DFT results

compound  space group  system  theory  remark  result
YSc(BO3)2  R-3  -  DFT-r2SCAN  -  frequency of the most intense IR-active phonon 1217 cm^-1; absolute infrared intensity of the most intense band 5725 km/mol; combined IR intensity of all vibrational modes 10154 km/mol; largest ω_LO among the polar modes 1380 cm^-1
quadruple perovskite LaCu3Fe4O12  -  -  r2SCAN+U  -  F_vib(50 K) 67 meV atom⁻¹; F_vib(100 K) 66 meV atom⁻¹; F_vib(200 K) 59 meV atom⁻¹; F_vib(298 K) 44 meV atom⁻¹; F_vib(600 K) -36 meV atom⁻¹; F_vib(1000 K) -198 meV atom⁻¹
Zn3MnSe4  #121  T = 300 K  DFT-r2SCAN  -  median heat-carrier MFP 180 nm; median group velocity v_g of the heat carriers 2.3 km/s; median phonon lifetime (heat-carrying modes) 64 ps
Sc(IO3)3  R-3  holes  r2SCAN+SOC  The holes are so heavy that they may hop rather than move in bands, which the calculation assumes  Seebeck coefficient S at T = 300 K and doping concentration 1e+18 cm⁻³ 762 μV K⁻¹; Seebeck coefficient S at T = 300 K and doping concentration 1e+19 cm⁻³ 564 μV K⁻¹; Seebeck coefficient S at T = 300 K and doping concentration 1e+20 cm⁻³ 366 μV K⁻¹; Seebeck coefficient S at T = 300 K and doping concentration 1e+21 cm⁻³ 172 μV K⁻¹